B-substituted Al0.67Sc0.33N in the layered hexagonal phase, kept flat, with B at 8.33% cation-site occupancy (εxx = εyy = -1% referred to the wurtzite phase's (0001) plane, one SQS realization, Al28Sc16B4N48) was studied in DFT-PBEsol (remark: not checked against measurements), where its cell length a equals 3.219 angstrom and its unit-cell edge c equals 4.620 angstrom.

Within transition-state theory on r²SCAN+rVV10, the reaction O-[C3H9Si]* + Ru(EtCp)2 → O-Ru(EtCp)* + [C3H9Si]EtCp (Ru(EtCp)2 = bis(ethylcyclopentadienyl)ruthenium) at a full inhibitor layer of (diethylamino)trimethylsilane (bound by SiMe3(NEt2) + H* → SiC3H9* + C4H11N; 0.7 per nm²) on methylated amorphous SiO2 (a model of SiOCH), with 2.8 Si-CH3 and 1.4 OH per nm² (1.45 nm² cell, gas at 10 Pa) (remark: not checked against measurements; from a constrained structure, not a true saddle; one patch of a glass that a learned potential made; the slab may have a lower form; with estimated vibrations) is found to have a lg(A/s⁻¹) for the forward reaction of the adsorbed reactant, T = 250 °C of 13.2 and a log10 of the rate constant from the adsorbed state in s⁻¹ at 250 °C of -28.3.

Within r²SCAN+rVV10, iPrOH adsorbed on bare Co(0001) (intact molecule, surface coverage 1.19 nm^-2) is found to have an adsorption-induced deformation energy of the surface of 0.08 eV, a molecular deformation energy on adsorption of 0.04 eV, an interaction energy of the deformed adsorbate and surface of -0.96 eV and a change in nonlocal dispersion energy on adsorption of -0.35 eV.

The point defect P(Si) in β-Si3N4 (charge -2, spin 1/2, about C1 symmetry, nucleus: N with 2 Si at 1.73 Å and 1 P at 1.76 Å, 1.76 Å from the atom with the most spin) was studied in DFT-HSE06 (remark: this charge is never the stable one), where its ¹⁴N isotropic hyperfine coupling constant equals 1.05 MHz, its ¹⁴N anisotropic hyperfine constant b (A∥ = a + 2b) equals 2.60 MHz, its quadrupolar coupling constant CQ for nitrogen-14 equals -2.95 MHz, its quadrupolar asymmetry parameter ηQ equals 0.50, its spin density integrated over the atom's Voronoi cell equals 0.057 electrons and its PAW-sphere s spin population of the atom equals 0.001 electrons.

An O atom (bonded to 2 In and 1 Ga; 3.32 Å from the defect) at an O vacancy (charge 0; the missing O was bonded to 1 In, 2 Ga and 1 Zn; nearest metals Ga at 1.5 Å, Ga at 1.7 Å, Zn at 2.2 Å, In at 2.4 Å and Ga at 3.5 Å) in amorphous InGaZnO4 (a-InGaZnO4) was studied in DFT-r2SCAN (remark: such values missed their lab check; a learned potential made the glass; the sign means little, as η is near 1), where its ¹⁷O NMR quadrupolar coupling parameter C_Q equals 4.14 MHz and its ηQ equals 1.

Within DFT-HSE06, a vacancy of Ca next to interstitial H in CaF2 [Fm-3m] (in its lowest form at each charge) (remark: not checked against measurements) is found to have a lowest principal value of the force dipole tensor at defect charge q = -1, Fermi level at the top of the valence band (positive when it dilates the crystal) of 3.6 eV, an elastic dipole P_mid (intermediate eigenvalue, positive for outward expansion of the crystal), charge -1, EF = VBM of 6.3 eV and a maximum principal elastic dipole, charge -1, EF − E_VBM = 0 (positive for expansion) of 6.7 eV.

Within ωB97M-V//ωB97X-D3(BJ), the gas-phase dissociation Hdmpd → (CH3)2CCHCCH2 + CH3 (parent molecule: 2,4-dimethyl-1,3-pentadiene) (remark: not checked against measurements) is found to have a bond dissociation energy D_0 of 3.67 eV.

polar orthorhombic (Pca21) ZrO2 with 12.5% Si on the cation sites, the dopants filling adjacent cation planes in turn, normal to the a axis (σ = 0, Zr28Si4O64 supercell) was studied in r²SCAN+rVV10, where its volume per cation equals 33.02 Å^3 and its mean displacement of the anions along the polar axis from the cubic fluorite positions equals 0.185 angstrom.

the aqueous conversion of [Cu(CH2N5)2(H2O)3] (square pyramidal, doublet, ligand bound by 2 ring N) to [Cu(CH2N5)2(H2O)2] (square planar, doublet, ligand bound by 2 ring N) (balanced by liquid water; ligand, in any protonation state: 5-aminotetrazolate) was studied in r²SCAN-D4/SMD//B3LYP-D4 with no outer waters (remark: not checked against measurements), where its ΔG°(25 °C) equals 9.2 kJ/mol.

wurtzite AlN with Ga on 8.33% of the cation sites and La on 8.33% of the cation sites (stress-free, one quasi-random Al40Ga4La4N48 cell) was studied in DFT-HSE06 (remark: the same calculation in r2SCAN+rVV10 missed its lab check), where its electronic dielectric constant in the basal plane equals 4.65 and its high-frequency dielectric constant parallel to the c axis equals 4.75.

Within rev-vdW-DF2, an ordered monolayer of the carboxylic acid C13H26O2 (R-COOH → RCOO* + ½ H2, R = dodecyl) on bare (110)-oriented tantalum surface (2-molecule cell, 5.21 molecules/nm²) (remark: this kind of calculation missed its lab check; such tilts were far too large; a carboxylate has bent over, and binds through its carbon too) is found to have a tail tilt ⟨θ⟩ from the surface normal of 27 degrees.

Within CCSD(T)//ωB97X-D3(BJ), gaseous PFBr (name: bromofluorophosphorus) (remark: not checked against measurements) is found to have an IE_v of 8.75 eV, an adiabatic ionization energy of 8.57 eV, a VEA of 1.12 eV, an adiabatic electron affinity EA_ad of 1.36 eV and a vertical photodetachment energy of the anion of 1.55 eV.